Simulation summary

An F atom (bonded to Hf of the surface) of reacted ClF3 (split into ClF (with no bond to the surface) and 2 × F (on Hf)) on amorphous HfO2 with 6.7 OH per nm² (coverage 0.84 per nm²) was studied in PBEsol ΔSCF on r2SCAN+rVV10 geometries (remark: not checked against measurements; one small patch, and a learned potential made the glass; other products may be lower), where its core-level F 1s binding-energy shift (relative to F bonded to Cl in gaseous ClF3, the mean over its unlike such atoms) equals -4.87 eV. An F atom (bonded to C of the surface) of reacted XeF2 (split into Xe (with no bond to the surface), CH3F (with CH3 from the slab, with no bond to the surface) and F (on Si)) on amorphous SiO2 surface with Si-CH3 species at an areal density of 4.1 nm⁻² (coverage 0.69 per nm²) was studied in PBEsol ΔSCF on r2SCAN+rVV10 geometries (remark: not checked against measurements; one small patch, and a learned potential made the glass; other products may be lower), where its core-level F 1s binding-energy shift (relative to F bonded to Xe in gaseous XeF2) equals -0.08 eV. Within HSE06 ΔSCF on r2SCAN geometries, a pair made of substitutional Te and a F interstitial (Te(Si)–F(i)) in diamond cubic silicon in Fd-3m, #227 (charge +1, atom: F with 1 Si at 1.71 Å, part of the defect) (remark: such values missed their lab check, which had only other elements; one k-point can split like atoms by about 0.3 eV) is found to have a core-level F 1s binding-energy shift (relative to interstitial F at charge +1) of -2.86 eV. Within PBEsol ΔSCF on r2SCAN+rVV10 geometries, an F atom (bonded to Si; one of 2 alike) of intact adsorbed SiF4 on clean α-Al2O3(0001) surface (coverage 0.73 per nm²) (remark: not checked against measurements; partly dissociated, with a bond stretched by over 18%; a bond of the surface opens) is found to have a core-level F 1s binding-energy shift (relative to F bonded to Si in gaseous SiF4) of -2.34 eV.